Task: estimate the PET-MAD-S 1.6 (machine-learned potential) result for B4NP2As in Pm.
Answer: shear modulus (VRH average) 98.89 GPa, Hill-averaged Young's modulus 250.5 GPa, Poisson's ratio (Hill) 0.267, theoretical Vickers hardness (Hv, empirical model) 14.93 GPa, aggregate compressional wave velocity VP 9.053 km s⁻¹ and vt (polycrystal) 5.108 km s⁻¹

Task: estimate the PET-OMat-S (machine-learned potential) result for rhombohedral Ba3Bi2 in R-3, rhombohedral.
Answer: shear modulus (VRH average) 12.43 GPa, Hill-averaged Young's modulus 31.39 GPa, elastic stiffness coefficient c11 42.64 GPa, elastic stiffness coefficient c12 18.54 GPa, elastic stiffness coefficient c13 11.69 GPa and elastic stiffness coefficient c33 32.86 GPa

Q: What does SevenNet-0 (machine-learned potential) give for Na2HgSnSeS3 in P1?
A: The shear modulus (VRH average) is 6.40 GPa, the Hill-averaged Young's modulus is 17.77 GPa, the highest Γ-point phonon frequency of the simulation cell is 317.9 cm^-1, the Na2HgSnSe4–Na2HgSnS4 mixing energy (I-4 endmembers as reference) is 0.418 meV atom⁻¹, the Poisson's ratio (Hill) is 0.388 and the aggregate compressional wave velocity VP is 3.000 km s⁻¹.

Q: What does MACE-MPA-0 (machine-learned potential) give for HfZrNi4 in F-43m?
A: The shear modulus (VRH average) is 70.22 GPa, the Hill-averaged Young's modulus is 184.1 GPa, the elastic stiffness coefficient c11 is 238.7 GPa, the elastic stiffness coefficient c12 is 124.3 GPa, the elastic stiffness coefficient c44 is 80.51 GPa and the Poisson's ratio (Hill) is 0.311.

Q: What does PET-OMAD-S (machine-learned potential) give for orthorhombic ScGa2N3 in Imm2, orthorhombic?
A: The shear modulus (VRH average) is 63.42 GPa, the Hill-averaged Young's modulus is 168.5 GPa, the Poisson's ratio (Hill) is 0.329, the aggregate compressional wave velocity VP is 6.981 km s⁻¹, the vt (polycrystal) is 3.526 km s⁻¹ and the elastic Debye temperature θD is 510.1 K.

Task: estimate the PET-OMAD-S (machine-learned potential) result for rhombohedral TiSi5C6 in R3, rhombohedral.
Answer: shear modulus (VRH average) 129.2 GPa, Hill-averaged Young's modulus 319.0 GPa, elastic stiffness coefficient c11 393.8 GPa, elastic stiffness coefficient c12 139.9 GPa, elastic stiffness coefficient c13 93.04 GPa and elastic stiffness coefficient c33 365.5 GPa

Q: What does EAM (force field) give for CuPdAg4 in Pmmm?
A: The shear modulus (VRH average) is 36.68 GPa, the Hill-averaged Young's modulus is 99.77 GPa, the Poisson's ratio (Hill) is 0.360, the aggregate compressional wave velocity VP is 4.000 km s⁻¹, the vt (polycrystal) is 1.871 km s⁻¹ and the elastic Debye temperature θD is 249.5 K.

Task: estimate the r²SCAN result for tetragonal silver aluminium selenide in P42/m, tetragonal.
Answer: shear modulus (VRH average) 5.43 GPa, Hill-averaged Young's modulus 13.92 GPa, elastic stiffness coefficient c11 17.14 GPa, elastic stiffness coefficient c12 3.02 GPa and elastic stiffness coefficient c13 4.52 GPa